Computed values

transition state for the protolysis reaction SnCl4 + CH3C(O)OH → Sn(CH3C(O)O)Cl3 + HCl in the gas phase, along the singlet reaction coordinate
functional: ωB97X-D3(BJ)
Sn-Cl distance (breaking bond): 3.02 Å
Sn-Cl Mayer bond order (breaking bond): 0.27
H-O distance (breaking bond): 1.68 Å
H-O Mayer bond order (breaking bond): 0.10
Sn-O distance (forming bond): 1.99 Å
Sn-O Mayer bond order (forming bond): 0.77